Computed values

With MACE-MPA-0 (machine-learned potential), we obtain for monoclinic Ni$_7$Rh$_3$ (C2/m) (-2% (100) biaxial strain) a volume of 11.8 Å³/atom.

Calculations on orthorhombic AsGa$_4$PSb$_2$ (Amm2) (under an applied pressure of 1 GPa) with SevenNet-0 (machine-learned potential) yield a volume of 25.3 Å³/atom.

Calculations on C2H6N4Se2 (P21/c) (+1% biaxial strain in the (001) plane) with r2SCAN+D3(BJ) yield a volume of 11.4 Å³/atom.

With BEEF-vdW, we obtain for orthorhombic Cu$_3$InSe$_6$ (Cmmm) a volume of 22.8 Å³/atom.

Calculations on monoclinic B$_2$CoO$_6$Sr$_2$ (C2/m) (+3% (001) biaxial strain) with PBEsol yield a volume of 11.5 Å³/atom.

Calculations on γ-CMo (-0.75% (0001) biaxial strain) with mBEEF yield a volume of 10.1 Å³/atom.

Calculations on trigonal Br$_6$CsGeSb (P312) with PBEsol yield a volume of 40.0 Å³/atom.

Calculations on triclinic AsN$_3$O$_2$Si$_4$ (P1) (P1 chemical order, 54% hetero-pairs) with r2SCAN yield a volume of 13.5 Å³/atom.

With rVV10, we obtain for orthorhombic IPPbSr (Pmm2) a volume of 44.3 Å³/atom.

Calculations on rhombohedral BiHgP (R3m) with OFR2 yield a volume of 27.8 Å³/atom.

With PBEsol, we obtain for orthorhombic NbW (Cmme) a volume of 16.5 Å³/atom.

With PET-OMat-S (machine-learned potential), we obtain for CeRhIn (P-62m) (+1.5% biaxial strain in the (0001) plane) a volume of 22.4 Å³/atom.